Calculated properties

C2O6RbSb (space group C2/c, monoclinic) by r²SCAN → formation energy -1.53 eV per atom
F6SnSr (space group R-3, rhombohedral) by r²SCAN → formation energy -3.32 eV per atom
KPaSe4 (space group Cmme, orthorhombic) by r²SCAN+rVV10 → formation energy -1.30 eV per atom
PuRbTe2 (space group P63/mmc, hexagonal) by r²SCAN+rVV10 → formation energy -1.45 eV per atom